{"formula": "SrTl", "sg": "Pm-3m", "case": "+1.2% isotropic strain within the (001) plane", "xc": "MACE-MPA-0 (machine-learned potential)", "elastic strain energy [meV atom⁻¹]": 1.548, "mean in-plane normal stress in the tension-positive convention [GPa]": 0.589}
{"formula": "B2 AlRh", "sg": "Pm-3m", "case": "in the unit cell of FeRh", "xc": "DFT-LDA", "remark": "doubtful", "density of states within about 0.2 eV of the Fermi energy [states/eV per atom]": 0.287}